First-principles data

[rev-vdW-DF2] AlClF2 on the mixed aluminum/ruthenium-terminated RuAl (110) surface (remark: this method missed its lab check on binding energies; some starts fell apart, so it may be short-lived): ΔG_ads (harmonic approximation, 200 °C, 10 Pa) = -0.73 eV, ΔG_ads (harmonic approximation, 300 °C, 10 Pa) = -0.48 eV, ΔG_ads (harmonic approximation, 400 °C, 10 Pa) = -0.23 eV
[optB88-vdW//rev-vdW-DF2] Cu(hfac)2 adsorbed on Al/Cu-terminated θ-CuAl2(101), hfac: hexafluoroacetylacetonate (remark: the same calculation in rev-vdW-DF2 missed its lab check on binding energies; a bond is so stretched that an adsorbate may be little more than its pieces; some starts fell apart, so it may be short-lived): ΔG_ads (harmonic approximation, 200 °C, 10 Pa) = -2.81 eV, ΔG_ads (harmonic approximation, 300 °C, 10 Pa) = -2.52 eV, ΔG_ads (harmonic approximation, 400 °C, 10 Pa) = -2.23 eV